[HISS] monoclinic KMgCuS2 in P2/c, pressure: 3 GPa (remark: without LO-TO splitting): highest zone-center phonon frequency = 432 cm-1
[r²SCAN] Co2HfSi2 in I4/mmm, +2% biaxial strain in the (110) plane, other dimensions held (remark: without LO-TO splitting): highest zone-center phonon frequency = 493 cm-1
[SevenNet-0 (machine-learned potential)] Rb3LaF6 in C2/m (remark: without LO-TO splitting): highest zone-center phonon frequency = 411 cm-1
[r²SCAN] CsCl-type TiAl (remark: without LO-TO splitting): highest zone-center phonon frequency = 330 cm-1